Simulation summary

We ran r²SCAN+SOC on LaI3 (Cmcm) and found that its undoped conductivity over relaxation time (a, 900 K) is 1.7e-05 ×10¹⁸ per Ω m s, its undoped conductivity over relaxation time (b, 900 K) is 1.8e-05 ×10¹⁸ per Ω m s and its undoped conductivity over relaxation time (c, 900 K) is 4.6e-05 ×10¹⁸ per Ω m s.
We ran r²SCAN+SOC on BaSrTiSe4 (P21/m) and found that its undoped conductivity over relaxation time (best conducting, 900 K) is 9.1e-05 ×10¹⁸ per Ω m s, its undoped conductivity over relaxation time (second, 900 K) is 1.8e-05 ×10¹⁸ per Ω m s and its undoped conductivity over relaxation time (third, 900 K) is 7.8e-06 ×10¹⁸ per Ω m s.
We ran HSE06+SOC on half-Heusler BiCoZr and found that its undoped conductivity over relaxation time (600 K) is 7.3e-05 ×10¹⁸ per Ω m s and its undoped conductivity over relaxation time (900 K) is 0.0078 ×10¹⁸ per Ω m s.
We ran HSE06+SOC on stannous iodide (C2/m, No. 12) and found that its undoped conductivity over relaxation time (900 K) is 2e-05 ×10¹⁸ per Ω m s.
We ran HSE06+SOC on hexagonal Al4C4Si and found that its undoped conductivity over relaxation time (a, 900 K) is 0.00012 ×10¹⁸ per Ω m s.
We ran r²SCAN+SOC on Al2O6W (P4_2/mnm, No. 136) and found that its undoped conductivity over relaxation time (900 K) is 2.3e-05 ×10¹⁸ per Ω m s.
We ran HSE06+SOC on C3Ca3Se (P-6m2, No. 187) and found that its undoped conductivity over relaxation time (a, 900 K) is 6.7e-05 ×10¹⁸ per Ω m s and its undoped conductivity over relaxation time (c, 900 K) is 0.00012 ×10¹⁸ per Ω m s.
When ordered Ca2Ge0.5Si0.5 (R-3m, No. 166) is calculated with HSE06+SOC, the undoped conductivity over relaxation time (600 K) is 0.0022 ×10¹⁸ per Ω m s and the undoped conductivity over relaxation time (900 K) is 0.089 ×10¹⁸ per Ω m s.
We ran r²SCAN+SOC on SrCa3Si2 (Pmc21) (remark: The undoped crystal's own electrons and holes change the coefficient by 10 μV/K or more up to 10¹⁸ per cm³ at 600 K and up to 10¹⁹ at 900 K, and the second set's often at heavier doping and lower temperature too. Those values, of which some even have their sign reversed, hang on the gap, and on giving electrons and holes the same relaxation time. r2SCAN usually makes a gap too narrow. HSE06 gives these bands a gap of 0.81 eV) and found that its undoped conductivity over relaxation time (300 K) is 7.9e-06 ×10¹⁸ per Ω m s.
We ran HSE06+SOC on Bi2Sn3Se6 (R-3m) and found that its undoped conductivity over relaxation time (c, 300 K) is 0.52 ×10¹⁸ per Ω m s, its undoped conductivity over relaxation time (c, 600 K) is 1.9 ×10¹⁸ per Ω m s and its undoped conductivity over relaxation time (c, 900 K) is 3.1 ×10¹⁸ per Ω m s.
When ClLaTe (P4/nmm, No. 129) is calculated with HSE06+SOC, the undoped conductivity over relaxation time (600 K) is 0.00067 ×10¹⁸ per Ω m s and the undoped conductivity over relaxation time (900 K) is 0.022 ×10¹⁸ per Ω m s.
When Sr3TeS2 (P-3m1) is calculated with HSE06+SOC, the undoped conductivity over relaxation time (900 K) is 2e-05 ×10¹⁸ per Ω m s.
When Ba3Bi2MgO9 (P-3m1, No. 164) is calculated with HSE06+SOC, the undoped conductivity over relaxation time (a, 600 K) is 0.010 ×10¹⁸ per Ω m s, the undoped conductivity over relaxation time (a, 900 K) is 0.20 ×10¹⁸ per Ω m s, the undoped conductivity over relaxation time (c, 600 K) is 0.0094 ×10¹⁸ per Ω m s and the undoped conductivity over relaxation time (c, 900 K) is 0.18 ×10¹⁸ per Ω m s.
We ran HSE06+SOC on ordered GaSe0.75S0.25 (P6_3mc, No. 186) and found that its undoped conductivity over relaxation time (a, 900 K) is 4.2e-05 ×10¹⁸ per Ω m s.
When AsBaS2 (P2_1/c, No. 14) is calculated with HSE06+SOC, the undoped conductivity over relaxation time (900 K) is 5.7e-05 ×10¹⁸ per Ω m s.
When AsCuO3 (R-3, No. 148) is calculated with HSE06+SOC (remark: The holes are so heavy that they may hop rather than move in bands, which the calculation assumes), the undoped conductivity over relaxation time (a, 900 K) is 0.26 ×10¹⁸ per Ω m s and the undoped conductivity over relaxation time (c, 600 K) is 0.0088 ×10¹⁸ per Ω m s.